Calculated properties

dried amorphous SiO2 substrate with exposed, strained silicon sites and 1.4 × 10¹⁴ free OH groups per cm², intact adsorbed SiMe3(NHSiMe3), coverage 0.69 per nm²
functional: r²SCAN on r²SCAN+rVV10 geometries
remark: one small patch, and a learned potential made the glass; the surface is metastable, as it has a lower form
shift of the vacuum level by the adsorbate (relative to the adsorbate-free surface): -1.15 eV